Computed values

- NdSF in P4/nmm: DFT-PBE rigidity modulus 48 GPa, tensile modulus 125 GPa
- inverse trirutile Cr2WO6 in P42/mnm: DFT-r2SCAN mass density 6.85 g/cm³, ΔE vs. competing phases -14 meV atom⁻¹, cohesive energy 5.95 eV per atom [measured: density 6680 kg/m³]
- LaEuON in P4/mmm: DFT-r2SCAN total magnetic moment per atom 1.73 μB/atom
- Ni2MnGa in I4/mmm: DFT-PBE maximum local moment m_max 3.25 μ_B, μ0M 0.99 T, spin polarization ratio at the Fermi energy (absolute value) 8 %, energy of the lowest non-ferromagnetic order relative to the ferromagnetic state 58 meV per magnetic atom [measured: Ni2MnGa (14M martensite): saturation magnetisation 0.603 T (nominal composition); Ni2MnGa (phase not stated): ordered moment 2.8 μB (for Mn, 100 K, polarised neutron diffraction)]